{"compound": "Li7Mn4CoO12", "space_group": "No. 5", "system": "-1% (001) biaxial strain", "method": "PBEsol", "remark": "not the ground state", "largest spin moment on one atom [μB]": 3.393, "energy relative to the unstrained cell [meV/atom]": 1.912, "mean in-plane stress, positive in tension [GPa]": -3.239}
{"compound": "FeMn2F10", "space_group": "No. 7", "method": "PBE+U", "largest spin moment on one atom [μB]": 4.380}